[HSE06] monoclinic HfO2 (P21/c), S on O's site next to Ta on Hf's site (remark: the host may rearrange around S_O–Ta_Hf(+7); S_O–Ta_Hf(+7) may not be converged; a level of S_O–Ta_Hf may be missing): magnetic moment (q = +7) = 0 μB